Calculations on La3Cu3Sb4 (space group I-43d) with r2SCAN meta-GGA yield a net magnetization of 0.00 Bohr magnetons per atom.
Calculations on NiPt3P8 (space group R-3) with r2SCAN meta-GGA yield a net magnetization of 0.00 Bohr magnetons per atom.
With HSE06 hybrid DFT, we obtain for CuBO2 (space group I-42d, #122) a net magnetization of 0.00 Bohr magnetons per atom.
Calculations on VMn7Co4Zn2Ga2 (space group P-42m, #111) with r2SCAN meta-GGA yield a net magnetization of 0.26 Bohr magnetons per atom.
Calculations on Cu3Zn2S5 (space group R3m) with r2SCAN meta-GGA yield a net magnetization of 0.00 Bohr magnetons per atom.
With r2SCAN meta-GGA, we obtain for La3RhO7 (space group Cmcm, #63) (remark: the magnetic order is undecided) a net magnetization of 0.18 Bohr magnetons per atom.
With r2SCAN meta-GGA, we obtain for AuZn2 (space group P-62m, #189) a net magnetization of 0.00 Bohr magnetons per atom.
Calculations on (NF3)(CF4) (space group R3m) with HSE06+D3 yield a net magnetization of 0.00 Bohr magnetons per atom.
With r2SCAN meta-GGA, we obtain for chrysoberyl (beryllium aluminate) a net magnetization of 0.00 Bohr magnetons per atom.
With r2SCAN meta-GGA, we obtain for MgCd2ZnAs4 (space group P2_1, #4) a net magnetization of 0.00 Bohr magnetons per atom.
Calculations on Pr2Pt2O7 pyrochlore with r2SCAN+rVV10 (remark: 4f moments left out) yield a net magnetization of 0.00 Bohr magnetons per atom.
Calculations on Na4Li3Mo3O12Cl (space group P-43n, #218) with r2SCAN meta-GGA yield a net magnetization of 0.00 Bohr magnetons per atom.